optB88-vdW predicts that Pb substituting for Hf in Hf2GaN (space group R-3m) (1 in 14) (remark: doubtful: it includes the strain energy of another functional's geometry) has a substitutional energy of 3.56 eV.

r2SCAN gives Sb substituting for Sn in Au2Cu2Sn (space group P4/mbm) (1 in 6) a substitutional energy of 0.33 eV.